DFT results

Calculations on an inhibitor layer of acetone (bound by acetone → C3H5O* + ½ H2) on clean Cu(111) (cell footprint 1.48 nm²) with RPBE//r2SCAN+rVV10 (remark: r2SCAN+rVV10 missed its lab check on layers' densities and losses; the full layer is unfavourable at 200 °C and 100 Pa) yield a saturation coverage, until sites run out or further molecules gain over 0.5 eV less than the first of 4.7 molecules per nm². Calculations on an inhibitor layer of acetic acid (bound by AcOH + OH* → C2H3O2* + H2O) on amorphous Al$_2$O$_3$ with 7.2 OH/nm² (cell footprint 1.11 nm²) with ωB97M-V//r2SCAN+rVV10 (remark: r2SCAN+rVV10 missed its lab check on layers' densities and losses; one patch of a glass that a learned potential made; the full layer is unfavourable at 200 °C and 100 Pa; the slab has a lower form) yield a saturation coverage, until sites run out or further molecules gain over 1.1 eV less than the first of 6.3 molecules per nm². Calculations on an inhibitor layer of 1,3-diisopropylimidazol-2-ylidene (bound by IiPr → C9H15N2* + ½ H2) on clean W(110) (cell footprint 1.48 nm²) with optB88-vdW//r2SCAN+rVV10 (remark: r2SCAN+rVV10 missed its lab check on layers' densities and losses) yield a saturation coverage, until sites run out or further molecules gain over 2.0 eV less than the first of 2.0 molecules per nm². Calculations on an inhibitor layer of hexanethiol (bound by HexSH → C6H13S* + H*, opening a bond of the surface) on amorphous Si3N4 with 4.3 NH2 and 4.3 NH per nm² (1.16 nm² cell) with rev-vdW-DF2//r2SCAN+rVV10 (remark: r2SCAN+rVV10 missed its lab check on layers' densities and losses; one patch of a glass that a learned potential made; sensitive to the site; the slab has a lower form; this layer may not form) yield a saturation coverage, until sites run out or further molecules gain over 1.0 eV less than the first of 2.6 molecules per nm². With HSE06-D3(BJ)//r2SCAN+rVV10, we obtain for an inhibitor layer of (dimethylamino)trimethylsilane (bound by SiMe3(NMe2) + F* → C2H6N* + SiC3H9F) on a-HfO$_2$ with 6.7 F/nm² (cell footprint 1.19 nm²) (remark: r2SCAN+rVV10 missed its lab check on layers' densities and losses; another form might fill its gaps; one patch of a glass that a learned potential made; the slab has a lower form; this layer may not form) a saturation coverage, until sites run out or further molecules gain over 0.8 eV less than the first of 2.5 molecules per nm². Calculations on an inhibitor layer of (dimethylamino)trimethylsilane (bound by SiMe3(NMe2) + H* → SiC3H9* + C2H7N) on amorphous WO$_3$ with 4.1 OH/nm² (model of the native oxide on W) (cell footprint 1.46 nm²) with ωB97M-V//r2SCAN+rVV10 (remark: r2SCAN+rVV10 missed its lab check on layers' densities and losses; one patch of a glass that a learned potential made; sensitive to the site) yield a saturation coverage, until sites run out or further molecules gain over 1.0 eV less than the first of 2.7 molecules per nm². With optB88-vdW//r2SCAN+rVV10, we obtain for an inhibitor layer of aniline (bound by aniline → C6H6N* + H*, opening a bond of the surface) on dehydrated surface of amorphous SiO$_2$ bearing strained, exposed Si centers and 1.4 free OH groups per square nanometer (cell footprint 1.45 nm²) (remark: r2SCAN+rVV10 missed its lab check on layers' densities and losses; one more molecule would fit; one patch of a glass that a learned potential made; sensitive to the site; the slab has a lower form) a saturation coverage, until sites run out or further molecules gain over 1.2 eV less than the first of 1.4 molecules per nm². Calculations on an inhibitor layer of pinacolborane (bound by HBpin → BC6H12O2* + ½ H2) on bare Mo(110) (1.54 nm² cell) with r2SCAN+rVV10 (remark: this method missed its lab check on layers' densities and losses; this form may be reached only by further steps) yield a saturation coverage, until sites run out or further molecules gain over 1.8 eV less than the first of 2.6 molecules per nm².